Computed values

We ran PET-OMat-S+D3(BJ) (machine-learned potential) on tungsten(IV) sulfide in P63/mmc (+3.6% isotropic strain within the (0001) plane) and found that its strain energy per atom is 36.90 meV/atom and its mean biaxial stress (tension positive) is 8.942 GPa. We ran PET-OMat-S (machine-learned potential) on ScGa3O6 in Cm (+2.4% biaxial strain in the (001) plane) and found that its strain energy per atom is -6.037 meV/atom and its mean biaxial stress (tension positive) is -0.091 GPa. When 19H-carborundum in P3m1 (-1.5% isotropic strain within the (0001) plane) is calculated with PET-MAD-S 1.6+D3(BJ) (machine-learned potential), the strain energy per atom is 8.269 meV/atom and the mean biaxial stress (tension positive) is -8.877 GPa. When AlLaH6 in R-3m (+1% biaxial strain in (0001), no Poisson relaxation) is calculated with GGA-PBEsol, the strain energy per atom is 0.820 meV/atom and the mean biaxial stress (tension positive) is 1.638 GPa. When delafossite LaCuO2 in R-3m (-1.5% biaxial strain in the (0001) plane) is calculated with GGA-PBE, the strain energy per atom is 4.305 meV/atom and the mean biaxial stress (tension positive) is -2.537 GPa. We ran GGA-PBEsol on lithium scandium tetrafluoride in R-3m ([0001], [1-100] shear strain component = +1.5%) and found that its strain energy per atom is 0.190 meV/atom and its τ is 0.546 GPa. When Ti4HfS3Se7 in P3m1 (+1.2% isotropic strain within the (0001) plane) is calculated with r2SCAN+D3(BJ), the strain energy per atom is 2.767 meV/atom and the mean biaxial stress (tension positive) is 1.766 GPa. We ran PET-OMat-S+D3(BJ) (machine-learned potential) on ordered MoS0.25Se1.75 in P3m1 (-1.5% biaxial strain in (0001), no Poisson relaxation) and found that its strain energy per atom is 6.268 meV/atom and its mean biaxial stress (tension positive) is -3.555 GPa. We ran MACE-MPA-0 (machine-learned potential) on VTiO4 in P-421m (-1.5% isotropic strain within the (100) plane) and found that its strain energy per atom is 4.145 meV/atom and its mean biaxial stress (tension positive) is -4.134 GPa. When Ge2SnSiO8 in Pm (+0.5% biaxial strain in the (001) plane) is calculated with PET-OMat-S+D3(BJ) (machine-learned potential), the strain energy per atom is 0.565 meV/atom and the mean biaxial stress (tension positive) is 1.887 GPa. When wurtzite AlN in P63mc (+2.4% biaxial strain in the (11-20) plane) is calculated with PET-OMat-S (machine-learned potential), the strain energy per atom is 15.01 meV/atom and the mean biaxial stress (tension positive) is 9.333 GPa. When CoRhFe2 in Cmcm (+3% biaxial strain in (001), no Poisson relaxation) is calculated with GGA-PBE (remark: doubtful), the strain energy per atom is 27.96 meV/atom. We ran GGA-PBE on strontium titanium trioxide in Imma (-1.6% isotropic strain within the (001) plane) and found that its strain energy per atom is 7.025 meV/atom and its mean biaxial stress (tension positive) is -5.619 GPa. When lanthanum stannate pyrochlore (-4.5% isotropic strain within the (001) plane) is calculated with PET-MAD-S 1.6+D3(BJ) (machine-learned potential), the strain energy per atom is 52.36 meV/atom and the mean biaxial stress (tension positive) is -14.05 GPa. When Al3Hf3C5 in P63/mmc (+1% biaxial strain in (0001), no Poisson relaxation) is calculated with PET-MAD-S 1.6 (machine-learned potential), the strain energy per atom is 3.949 meV/atom and the mean biaxial stress (tension positive) is 5.172 GPa. When Ni3Ru5 in Pmm2 (-2.4% isotropic strain within the (001) plane) is calculated with PET-OMat-S (machine-learned potential), the strain energy per atom is 23.36 meV/atom and the mean biaxial stress (tension positive) is -12.64 GPa. When Fe3Co2 in I4/mmm (+2.25% biaxial strain in the (001) plane, other dimensions held) is calculated with PET-OMat-S (machine-learned potential), the strain energy per atom is 14.20 meV/atom and the mean biaxial stress (tension positive) is 8.447 GPa. When AlGaIn2O6 in R3 (+0.5% isotropic strain within the (11-20) plane) is calculated with GGA-PBEsol, the strain energy per atom is 0.423 meV/atom and the mean biaxial stress (tension positive) is 1.499 GPa. We ran GFN1-xTB (tight binding) on zinc-blende indium mononitride (-1.5% isotropic strain within the (001) plane) and found that its strain energy per atom is 2.601 meV/atom and its mean biaxial stress (tension positive) is -1.607 GPa. We ran GGA-PBE on a free-standing 2D crystal of MoZrS4 (in-plane ε_xx = ε_yy = +2.4%) and found that its strain energy per atom is 14.54 meV/atom and its mean in-plane 2D stress (positive = tensile) is 2.791 N/m. We ran GGA-PBEsol on Ag4CuInSn2 in Pm (-2% biaxial strain in the (010) plane) (remark: doubtful) and found that its strain energy per atom is 4.673 meV/atom. We ran SevenNet-0 (machine-learned potential) on AlIn6As7 in I-4m2 (-1.5% [110] uniaxial strain) and found that its strain energy per atom is 0.823 meV/atom and its σ (uniaxial, tension positive) is -0.601 GPa. We ran GFN1-xTB (tight binding) on alpha-trisilicon tetranitride in P31c (+1.2% isotropic strain within the (0001) plane) and found that its strain energy per atom is 3.559 meV/atom and its mean biaxial stress (tension positive) is 4.134 GPa. When AlIn5N6 in P3m1 (+1.5% biaxial strain in (0001), no Poisson relaxation) is calculated with PBEsol+D3, the strain energy per atom is 6.384 meV/atom and the mean biaxial stress (tension positive) is 4.426 GPa.